compound; space group; case; method; remark; surface energy [J/m²]
Cs4Te2Se3S; Pm; (010) surface; r²SCAN+rVV10; -; 0.42
(301)-oriented InGa2SnO6 surface; Pnnm; -; r2SCAN meta-GGA; perhaps lowered by a distortion; 0.39
tetragonal zircon BiVO4; I41/amd; (301) surface; r²SCAN+rVV10; -; 0.61
(001)-oriented Sc5MoTcC7 surface; Amm2; -; DFT (PBEsol); -; 2.09
(10-11)-oriented Tl6TeO12 surface; R-3; -; r2SCAN meta-GGA; -; 0.73
(1-10)-oriented Ba2La2Ga9Al3Th2N18 surface; P1; -; DFT (PBEsol); -; 1.19
CsCu2Br3; Cmcm; (010) surface; r²SCAN+rVV10; -; 0.19
(10-11)-oriented Cs6ZnTl6Ge6 surface; R-3; -; r2SCAN meta-GGA; -; 0.14
(110)-oriented Tl3VSe4 surface; I-43m; -; r2SCAN meta-GGA; may be polar; 0.44
LiVO3 (lithium metavanadate); P21/c; (010) surface plane; r2SCAN meta-GGA; perhaps lowered by a distortion; 0.44
(110)-oriented CaAlTiN3 surface; Cc; -; r2SCAN meta-GGA; may be polar; 1.66
(10-2)-oriented CdSb2Se2S2 surface; C2/m; -; r²SCAN+D4; -; 0.31
Nb2WO3; P4/mmm; (210) surface; r2SCAN meta-GGA; -; 1.90
(100)-oriented Ga2AlAs3 surface; C2; -; r2SCAN meta-GGA; -; 0.77
(011)-oriented Cs4GaAlBi4 surface; Pnma; -; r2SCAN meta-GGA; -; 0.16
BeCl2; I-43m; (100) surface; r2SCAN meta-GGA; -; 0.23
(10-11)-oriented MgSi9C9 surface; P3m1; -; DFT (PBEsol); may be polar; 3.44
InGe2P; Pmn21; (122) surface; r²SCAN+rVV10; -; 1.02
CuBe2; Fd-3m; (111) surface; r2SCAN meta-GGA; -; 2.47
ScInO3; R3c; (10-14) surface; r2SCAN meta-GGA; -; 1.59
(110)-oriented BeSiS3 surface; Pmna; -; r2SCAN meta-GGA; perhaps lowered by a distortion; 0.32
(100)-oriented B20 PtGa surface; -; -; r2SCAN meta-GGA; -; 1.15
Y2Mo3O12 (yttrium molybdate); C2/c; (110) surface plane; r2SCAN meta-GGA; -; 0.51
LiMg2Nb3B12; P6/mmm; (0001) surface; r2SCAN meta-GGA; -; 1.49